rhombohedral Zr3TiFe2Al6 (R3m, no. 160)
functional: PET-OMat-S (machine-learned potential)
GH: 68.97 GPa
Hill Young's modulus EH: 173.3 GPa
largest normal-mode wavenumber at the simulation cell's Brillouin-zone center: 463.3 cm^-1
excess enthalpy over a mechanical mixture of R-3m Zr2FeAl3 and R-3m Ti2FeAl3: 4.616 meV atom⁻¹
Poisson's ratio (Hill): 0.256
isotropic aggregate VP: 6.487 km s⁻¹

TaTiMo10 (P-1)
functional: PET-MAD-S 1.6 (machine-learned potential)
GH: 94.12 GPa
Hill Young's modulus EH: 241.2 GPa
largest normal-mode wavenumber at the simulation cell's Brillouin-zone center: 253.3 cm^-1
excess enthalpy over a mechanical mixture of C2/m TiMo5 and C2/m TaMo5: -2.477 meV atom⁻¹
Poisson's ratio (Hill): 0.281
isotropic aggregate VP: 5.467 km s⁻¹